{"formula": "Th diffusion along the coincidence interface of Ir(111) with two sheets of graphene", "case": "matched at 13:16 surface cells, rotated by 13.9°, graphene strained by -0.5% and -0.5%", "xc": "rev-vdW-DF2", "remark": "the same calculation in r2SCAN missed its lab check; an idealized interface", "energy of the substitutional Th above the most stable state of Th there [eV]": 0.00, "energy of the pair of substitutional Th and a vacancy on Ir sites above the most stable state of Th there [eV]": 1.17, "energy of the Th interstitial or interstitialcy above the most stable state of Th there [eV]": 1.06}